Relaxed structures from a DFT study of a neutral P atom on N's site in H-covered GaN(0001)-2×2 with N adatoms

They can include metastable forms and reference structures, such as a clean host or a free molecule. Learned potentials proposed many of the starting structures, and made any amorphous part.

A slab (B3F9Ga60H15N62P), relaxed in r2SCAN+rVV10 with the first 45 atoms held:
150
Lattice="11.0051 0 0 -5.5026 9.5307 0 0 0 27.5" pbc="T T F"
F 0.544 0.077 6
F 2.546 1.078 6
F 7.915 2.021 6
F 6.047 3.254 6
F 8.049 4.255 6
F 2.412 5.198 6
F 0.545 6.431 6
F 2.546 7.432 6
F -3.091 8.375 6
B 1.834 0 6.457
B 7.337 3.177 6.457
B 1.834 6.354 6.457
H 7.337 0 6.987
H -0.917 1.588 6.987
H 4.586 1.588 6.987
H 1.834 3.177 6.987
H -0.917 4.765 6.987
H 4.585 4.765 6.987
H -3.668 6.354 6.987
H -0.917 7.942 6.987
H 4.585 7.942 6.987
N 1.834 0 7.997
N 7.337 0 7.997
N -0.917 1.588 7.997
N 4.586 1.588 7.997
N 1.834 3.177 7.997
N 7.337 3.177 7.997
N -0.917 4.765 7.997
N 4.585 4.765 7.997
N -3.668 6.354 7.997
N 1.834 6.354 7.997
N -0.917 7.942 7.997
N 4.585 7.942 7.997
Ga 3.668 0 8.635
Ga 9.171 0 8.635
Ga 0.917 1.588 8.635
Ga 6.42 1.588 8.635
Ga -1.834 3.177 8.635
Ga 3.668 3.177 8.635
Ga 0.917 4.765 8.635
Ga 6.42 4.765 8.635
Ga -1.834 6.354 8.635
Ga 3.668 6.354 8.635
Ga -4.585 7.942 8.635
Ga 0.917 7.942 8.635
N 3.705 3.176 10.539
N 0.892 4.792 10.546
N 3.67 0.009 10.593
N 0.894 1.563 10.555
N 6.423 1.584 10.584
N -1.82 3.177 10.592
N 6.422 4.768 10.592
N 3.669 6.345 10.593
N -1.837 6.361 10.576
N 6.41 7.932 10.584
N 0.907 7.952 10.592
N 3.667 9.523 10.576
Ga 1.834 3.181 11.041
Ga 7.338 0.003 11.241
Ga 4.595 1.589 11.248
Ga 7.345 3.173 11.235
Ga -0.921 4.773 11.248
Ga -3.669 6.358 11.241
Ga 1.828 6.356 11.239
Ga 4.581 7.934 11.245
Ga -3.672 9.519 11.237
Ga 10.079 1.582 11.254
Ga 4.589 4.763 11.256
Ga -0.926 7.95 11.251
N 7.345 0.008 13.188
N 10.013 1.541 13.206
N 4.658 1.557 13.195
P 1.848 3.197 13.236
N 7.361 3.168 13.195
N -0.983 4.814 13.195
N 4.646 4.792 13.208
N -3.664 6.364 13.188
N 1.827 6.421 13.199
N 4.574 7.926 13.193
N -0.938 7.958 13.204
N -3.672 9.444 13.198
Ga 6.472 4.773 13.82
Ga 0.9 7.99 13.821
Ga 3.665 0.026 13.868
Ga 0.801 1.385 13.9
Ga 6.462 1.578 13.865
Ga -1.813 3.189 13.868
Ga 3.663 6.348 13.867
Ga -1.865 6.384 13.87
Ga 6.389 7.895 13.867
Ga 3.642 9.479 13.872
Ga 3.922 3.16 13.97
Ga 0.777 4.977 13.965
N 6.431 4.766 15.744
N 0.913 7.952 15.743
N 3.679 0.029 15.831
N 0.892 1.545 15.802
N 6.406 1.586 15.827
N -1.815 3.201 15.831
N -1.83 6.341 15.83
N 3.677 6.37 15.832
N 6.389 7.932 15.83
N 3.675 9.499 15.833
N 3.734 3.152 15.902
N 0.863 4.809 15.899
Ga 10.085 1.582 16.447
Ga 1.824 3.16 16.381
Ga 7.331 3.193 16.421
Ga 7.327 6.337 16.429
Ga -0.9 7.946 16.421
Ga -3.673 9.525 16.448
Ga 1.824 9.514 16.429
Ga 4.626 4.783 16.452
Ga 1.829 6.397 16.452
Ga 4.606 1.571 16.612
Ga -0.941 4.774 16.611
Ga 4.583 7.938 16.576
N 1.817 0.032 18.346
N -0.881 1.59 18.346
N 1.815 3.145 18.295
N 7.315 3.215 18.325
N 7.317 6.319 18.331
N -0.874 7.943 18.325
N 1.813 9.497 18.331
N 4.64 4.78 18.351
N 1.819 6.408 18.351
N 4.59 1.583 18.778
N -0.925 4.766 18.778
N 4.586 7.945 18.782
Ga 9.085 0.143 19.11
Ga 0.923 1.599 19.054
Ga 6.587 1.591 19.106
Ga 9.082 3.034 19.112
Ga 3.583 3.322 19.083
Ga 1.085 4.764 19.083
Ga 6.431 4.767 19.078
Ga 3.587 6.214 19.121
Ga -1.916 6.5 19.105
Ga -4.42 7.94 19.111
Ga 0.912 7.953 19.078
Ga -1.914 9.382 19.112
N 8.243 1.591 20.323
N 2.742 4.75 20.309
N -2.744 7.934 20.323
H 0.936 1.622 20.631
H 6.455 4.761 20.653
H 0.896 7.971 20.653
H 8.234 1.593 21.339
H 2.731 4.731 21.325
H -2.737 7.927 21.339
